Computed values

Q: What does harmonic transition-state theory on r2SCAN+rVV10//rev-vdW-DF2 give for the reaction cyclo[C(CH(CH2)2)CHCC(CH3)(O)CHCH]* → cyclo[C(CH(CH2)2)CCHC(CH3)(O)CCH]* + H* on Ru(10-15) (remark: the same calculation in rev-vdW-DF2 missed its lab check on barriers)?
A: The log10 of the forward rate constant in s⁻¹ at 200 °C is 5.8, the log10 of the forward rate constant in s⁻¹ at 300 °C is 7.1, the log10 of the forward rate constant in s⁻¹ at 400 °C is 8.1 and the 300 °C reverse rate constant per site at unit coverages, log10(k/s⁻¹) is 5.1.

Task: estimate the harmonic transition-state theory on RPBE//rev-vdW-DF2 result for Al–Cl bond cleavage in adsorbed AlCl on Mo(110), leaving Al* and Cl*.
Answer: log10 of the forward rate constant in s⁻¹ at 200 °C 5.9, log10 of the forward rate constant in s⁻¹ at 300 °C 7.0, log10 of the forward rate constant in s⁻¹ at 400 °C 7.7, 300 °C reverse rate constant per site at unit coverages, log10(k/s⁻¹) 8.5 and reactive sticking coefficient at 300 °C (log10) 0.0

Task: estimate the harmonic transition-state theory on rev-vdW-DF2 result for SiF₃I* → SiF₂I* + F* on Ni/Si-terminated NiSi(111) (remark: this method missed its lab check on barriers; only an estimate, as no saddle converged).
Answer: log10 of the forward rate constant in s⁻¹ at 200 °C 8.5, log10 of the forward rate constant in s⁻¹ at 300 °C 9.1, log10 of the forward rate constant in s⁻¹ at 400 °C 9.5, 300 °C reverse rate constant per site at unit coverages, log10(k/s⁻¹) -2.1 and reactive sticking coefficient at 300 °C (log10) -4.0

Task: estimate the harmonic transition-state theory on rev-vdW-DF2 result for the reaction step Ta(CH₃O)₃(NH₂)(ad) → Ta(CH₃OH)(CH₃O)₂(NH)(ad) over ε-TaN(101̄1) with nitrogen termination (remark: this method missed its lab check on barriers).
Answer: log10 of the forward rate constant in s⁻¹ at 200 °C 2.8, log10 of the forward rate constant in s⁻¹ at 300 °C 4.7, log10 of the forward rate constant in s⁻¹ at 400 °C 6.0 and log10 of the reverse rate constant in s⁻¹ at 300 °C 10.5

Q: What does harmonic transition-state theory on r2SCAN+rVV10//rev-vdW-DF2 give for the reaction Co(acac)* → Co* + acac* on Co(0001) (acac: acetylacetonate) (remark: the same calculation in rev-vdW-DF2 missed its lab check on barriers; the saddle has no imaginary mode on a rigid slab)?
A: The log10 of the forward rate constant in s⁻¹ at 200 °C is 5.8, the log10 of the forward rate constant in s⁻¹ at 300 °C is 6.9, the log10 of the forward rate constant in s⁻¹ at 400 °C is 7.7 and the 300 °C reverse rate constant per site at unit coverages, log10(k/s⁻¹) is 7.4.

Task: estimate the harmonic transition-state theory on optB88-vdW//rev-vdW-DF2 result for CH₃O* → CH₃* + O* on Si/Ti-terminated Ti₅Si₃(0001) (remark: the same calculation in rev-vdW-DF2 missed its lab check on barriers; the program warned about an electronic state).
Answer: log10 of the forward rate constant in s⁻¹ at 200 °C 4.6, log10 of the forward rate constant in s⁻¹ at 300 °C 6.1 and log10 of the forward rate constant in s⁻¹ at 400 °C 7.2

Q: What does harmonic transition-state theory on r2SCAN+rVV10//rev-vdW-DF2 give for the reaction Mo(N(CH3)2)3(NH2)* → Mo(N(CH3)2)2(NH2)* + N(CH3)2* on Mo/N-terminated β-Mo2N(001) (remark: the same calculation in rev-vdW-DF2 missed its lab check on barriers; the barrier may be too low, as DFT didn't follow the whole path)?
A: The log10 of the forward rate constant in s⁻¹ at 200 °C is 6.3, the log10 of the forward rate constant in s⁻¹ at 300 °C is 7.2, the log10 of the forward rate constant in s⁻¹ at 400 °C is 7.9 and the 300 °C reverse rate constant per site at unit coverages, log10(k/s⁻¹) is 4.8.

Task: estimate the harmonic transition-state theory on rev-vdW-DF2 result for *AlClF → *AlCl + *F on RuAl(100) (Al-terminated) (remark: this method missed its lab check on barriers).
Answer: log10 of the forward rate constant in s⁻¹ at 200 °C 6.5, log10 of the forward rate constant in s⁻¹ at 300 °C 7.6, log10 of the forward rate constant in s⁻¹ at 400 °C 8.5 and 300 °C reverse rate constant per site at unit coverages, log10(k/s⁻¹) 10.3

Q: What does harmonic transition-state theory on RPBE//rev-vdW-DF2 give for CH₃CHCH₂* dissociation to CH₂CHCH₂* + H* on Ni-terminated δ-Ni₂Si(100) (cell axes ordered b < a < c)?
A: The log10 of the forward rate constant in s⁻¹ at 200 °C is 5.2, the log10 of the forward rate constant in s⁻¹ at 300 °C is 6.5, the log10 of the forward rate constant in s⁻¹ at 400 °C is 7.4, the 300 °C reverse rate constant per site at unit coverages, log10(k/s⁻¹) is 8.6 and the reactive sticking coefficient at 300 °C (log10) is -5.6.

Q: What does harmonic transition-state theory on rev-vdW-DF2 give for Ti(NH₃)Br* dissociation into TiBr* and NH₃* on the N/Ti-terminated TiN(100) surface (remark: this method missed its lab check on barriers)?
A: The log10 of the forward rate constant in s⁻¹ at 200 °C is 6.7, the log10 of the forward rate constant in s⁻¹ at 300 °C is 7.7 and the log10 of the forward rate constant in s⁻¹ at 400 °C is 8.4.

Task: estimate the harmonic transition-state theory on rev-vdW-DF2 result for the reaction Ti(N(CH3)2)2(CH3)Cl* + H* → Ti(N(CH3)2)2Cl* + CH4* on Al-terminated Al3Ti(110) (remark: this method missed its lab check on barriers).
Answer: log10 of the forward rate constant in s⁻¹ at 200 °C, per site at unit coverages 5.3, log10 of the forward rate constant in s⁻¹ at 300 °C, per site at unit coverages 6.8, log10 of the forward rate constant in s⁻¹ at 400 °C, per site at unit coverages 7.8 and 300 °C reverse rate constant per site at unit coverages, log10(k/s⁻¹) -2.3

Task: estimate the harmonic transition-state theory on optB88-vdW//rev-vdW-DF2 result for the reaction Mo(N(CH3)2)4* → Mo(N(CH3)2)3* + N(CH3)2* on Si-terminated tetragonal MoSi2(112) (remark: the same calculation in rev-vdW-DF2 missed its lab check on barriers; the path may rise further; the barrier may be too low, as DFT didn't follow the whole path; only an estimate, as no saddle converged).
Answer: log10 of the forward rate constant in s⁻¹ at 200 °C 7.6, log10 of the forward rate constant in s⁻¹ at 300 °C 8.4, log10 of the forward rate constant in s⁻¹ at 400 °C 9.0, 300 °C reverse rate constant per site at unit coverages, log10(k/s⁻¹) -21.3 and reactive sticking coefficient at 300 °C (log10) 0.0

Task: estimate the harmonic transition-state theory on rev-vdW-DF2 result for the decomposition of SiH₂CH₃* into CH₃* + SiH₂* on the Si-terminated (021) facet of TiSi₂ in the C49 structure (cell axes a < c < b) (remark: this method missed its lab check on barriers).
Answer: log10 of the forward rate constant in s⁻¹ at 200 °C -1.5, log10 of the forward rate constant in s⁻¹ at 300 °C 0.9, log10 of the forward rate constant in s⁻¹ at 400 °C 2.7 and 300 °C reverse rate constant per site at unit coverages, log10(k/s⁻¹) 1.1

Q: What does harmonic transition-state theory on r2SCAN+rVV10//rev-vdW-DF2 give for the bond scission of adsorbed CF₄ that gives CF₃* and F* on iridium (111) (remark: the same calculation in rev-vdW-DF2 missed its lab check on barriers)?
A: The log10 of the forward rate constant in s⁻¹ at 200 °C is -8.0, the log10 of the forward rate constant in s⁻¹ at 300 °C is -4.3, the log10 of the forward rate constant in s⁻¹ at 400 °C is -1.7, the 300 °C reverse rate constant per site at unit coverages, log10(k/s⁻¹) is -6.4 and the reactive sticking coefficient at 300 °C (log10) is -16.9.

Q: What does harmonic transition-state theory on r2SCAN+rVV10//rev-vdW-DF2 give for the reaction Al(N(CH3)2)(Cp)* → Al(N(CH3)2)* + (Cp)* on Al-terminated Al3Ta(110) (remark: the same calculation in rev-vdW-DF2 missed its lab check on barriers)?
A: The log10 of the forward rate constant in s⁻¹ at 200 °C is -2.9, the log10 of the forward rate constant in s⁻¹ at 300 °C is -0.2, the log10 of the forward rate constant in s⁻¹ at 400 °C is 1.7 and the 300 °C reverse rate constant per site at unit coverages, log10(k/s⁻¹) is 6.5.

Task: estimate the harmonic transition-state theory on r2SCAN+rVV10//rev-vdW-DF2 result for the reaction CH3C(CH3)NCCH2* → CH3C(CH2)NCCH2* + H* on Si-terminated NiSi2(111) (remark: the same calculation in rev-vdW-DF2 missed its lab check on barriers).
Answer: log10 of the forward rate constant in s⁻¹ at 200 °C 4.5, log10 of the forward rate constant in s⁻¹ at 300 °C 5.8, log10 of the forward rate constant in s⁻¹ at 400 °C 6.7 and 300 °C reverse rate constant per site at unit coverages, log10(k/s⁻¹) 5.4

Task: estimate the harmonic transition-state theory on RPBE//rev-vdW-DF2 result for the surface reaction C₂H₅_ads → CH₃_ads + CH₂_ads over Pt(111).
Answer: log10 of the forward rate constant in s⁻¹ at 200 °C -5.7, log10 of the forward rate constant in s⁻¹ at 300 °C -2.4, log10 of the forward rate constant in s⁻¹ at 400 °C -0.1 and 300 °C reverse rate constant per site at unit coverages, log10(k/s⁻¹) 0.0

Task: estimate the harmonic transition-state theory on RPBE//rev-vdW-DF2 result for the bond scission of adsorbed CF₂C(O)CHC(CF)O that gives CC(O)CHC(CF₂)O* and F* on copper (111).
Answer: log10 of the forward rate constant in s⁻¹ at 200 °C 7.1, log10 of the forward rate constant in s⁻¹ at 300 °C 8.2, log10 of the forward rate constant in s⁻¹ at 400 °C 9.1 and 300 °C reverse rate constant per site at unit coverages, log10(k/s⁻¹) 6.2

Q: What does harmonic transition-state theory on rev-vdW-DF2 give for CHCO* → CHC* + O* on Rh(111) precovered with 6.0 CH₃C/nm² (1.01 nm² of surface per periodic cell) (remark: this method missed its lab check on clean surfaces' barriers)?
A: The log10 of the forward rate constant in s⁻¹ at 200 °C is -12.2, the log10 of the forward rate constant in s⁻¹ at 300 °C is -7.8, the log10 of the forward rate constant in s⁻¹ at 400 °C is -4.7 and the 300 °C reverse rate constant per site at unit coverages, log10(k/s⁻¹) is 0.2.

Task: estimate the harmonic transition-state theory on optB88-vdW//rev-vdW-DF2 result for CH₃NC(CH₃)NCH* + O* → CH₃NC(CH₃)NC* + OH* on Ni(111) (remark: the same calculation in rev-vdW-DF2 missed its lab check on barriers).
Answer: log10 of the forward rate constant in s⁻¹ at 200 °C, per site at unit coverages -0.2, log10 of the forward rate constant in s⁻¹ at 300 °C, per site at unit coverages 2.2, log10 of the forward rate constant in s⁻¹ at 400 °C, per site at unit coverages 3.9 and 300 °C reverse rate constant per site at unit coverages, log10(k/s⁻¹) 0.1

Task: estimate the harmonic transition-state theory on r2SCAN+rVV10//rev-vdW-DF2 result for RhCl(CO)* -> Rh(CO)* + Cl* on RhSi(011) with the MnP structure, Si-terminated, in the b < a < c setting (remark: the same calculation in rev-vdW-DF2 missed its lab check on barriers).
Answer: log10 of the forward rate constant in s⁻¹ at 200 °C 8.2, log10 of the forward rate constant in s⁻¹ at 300 °C 9.0, log10 of the forward rate constant in s⁻¹ at 400 °C 9.6 and 300 °C reverse rate constant per site at unit coverages, log10(k/s⁻¹) 7.1

Task: estimate the harmonic transition-state theory on rev-vdW-DF2 result for CCCHCHCC(ads) → CCHCHCC(ads) + C(ads) on mixed-terminated (Al/Ni) NiAl(110) (remark: this method missed its lab check on barriers).
Answer: log10 of the forward rate constant in s⁻¹ at 200 °C -6.6, log10 of the forward rate constant in s⁻¹ at 300 °C -3.2, log10 of the forward rate constant in s⁻¹ at 400 °C -0.9 and 300 °C reverse rate constant per site at unit coverages, log10(k/s⁻¹) 1.8

Q: What does harmonic transition-state theory on rev-vdW-DF2 give for the reaction Co(tmeda)Cl2* → Co(CH3N(CH3)CH2CHN(CH3)CH3)Cl2* + H* on Al/Co-terminated CoAl(110) (tmeda: tetramethylethylenediamine) (remark: this method missed its lab check on barriers)?
A: The log10 of the forward rate constant in s⁻¹ at 200 °C is -4.3, the log10 of the forward rate constant in s⁻¹ at 300 °C is -1.6, the log10 of the forward rate constant in s⁻¹ at 400 °C is 0.4, the 300 °C reverse rate constant per site at unit coverages, log10(k/s⁻¹) is -8.2 and the reactive sticking coefficient at 300 °C (log10) is -3.0.

Task: estimate the harmonic transition-state theory on rev-vdW-DF2 result for the reaction SiCl2OH* → SiClOH* + Cl* on Ru/Si-terminated CsCl-type RuSi(110) (remark: this method missed its lab check on barriers).
Answer: log10 of the forward rate constant in s⁻¹ at 200 °C 6.5, log10 of the forward rate constant in s⁻¹ at 300 °C 7.7, log10 of the forward rate constant in s⁻¹ at 400 °C 8.5 and 300 °C reverse rate constant per site at unit coverages, log10(k/s⁻¹) 10.5

Task: estimate the harmonic transition-state theory on RPBE//rev-vdW-DF2 result for the reaction SiH* → H* + Si* on W(110) (remark: the saddle is mainly another motion than the bond's breaking).
Answer: log10 of the forward rate constant in s⁻¹ at 200 °C 9.4, log10 of the forward rate constant in s⁻¹ at 300 °C 10.1, log10 of the forward rate constant in s⁻¹ at 400 °C 10.5 and 300 °C reverse rate constant per site at unit coverages, log10(k/s⁻¹) 7.7